strained cells' levels (r2SCAN, without spin-orbit coupling) gives SnCu2Tl2S4 [Ibam] an electrons' deformation potential of 1.7 eV.
strained cells' levels (r2SCAN, without spin-orbit coupling) gives BeGeN2 [Pna21] a holes' deformation potential of 2.6 eV.
r2SCAN0 gives beta-gallia [C2/m] a formation energy of -2.15 eV/atom. As measured, it has a formation enthalpy of -1089.1 kJ/mol (monoclinic, 298 K).
r2SCAN predicts that Y3InN2 [P63/mmc] (remark: without scattering by electrons; metallic, and in good metals electrons carry most of the heat; the lattice part leaves out scattering by electrons, so may be too high) has an electronic thermal conductivity by Wiedemann Franz at 300 K (PBEsol) of 27.00 W/(m K), a lattice thermal conductivity along a at 300 K by the Boltzmann equation in r2SCAN of 5.98 W/(m K), a lattice thermal conductivity along b at 300 K by the Boltzmann equation in r2SCAN of 5.98 W/(m K), a lattice thermal conductivity along c at 300 K by the Boltzmann equation in r2SCAN of 3.23 W/(m K), a mean lattice thermal conductivity with one isotope of each element at 300 K by the Boltzmann equation in r2SCAN of 5.07 W/(m K) and a lattice thermal conductivity in its best direction at 300 K by the Boltzmann equation in r2SCAN of 5.98 W/(m K).
r2SCAN gives the (10-11) surface of HfSn2 [P6222] a work function of 4.31 eV.
G0W0 from r2SCAN predicts that CoTcSi4 [I4/mcm] (start: r²SCAN) has a quasiparticle weight Z at the Fermi level by G0W0 from r2SCAN of 0.70, a narrowing of the bands at the Fermi level by G0W0 from r2SCAN of 11 % and an occupied bandwidth by G0W0 from r2SCAN of 14.02 eV.
revTPSS gives Al4CoSr [Pmma] a formation energy of -0.34 eV/atom.
Boltzmann equation in r2SCAN predicts that rosiaite-type calcium metaantimonate has a share of the lattice thermal conductivity that is tunnelling between modes at 300 K by the Boltzmann equation in r2SCAN of 1.72 %, a ratio of the best direction's lattice thermal conductivity to the worst's at 300 K by the Boltzmann equation in r2SCAN of 2.56, a lattice thermal conductivity in its worst direction at 300 K by the Boltzmann equation in r2SCAN of 6.28 W/(m K), a mean width of the phonons, as a share of their frequency, at 300 K by the Boltzmann equation in r2SCAN of 0.85 % and a mean lattice thermal conductivity in r2SCAN at 300 K of 12.8 W/(m K).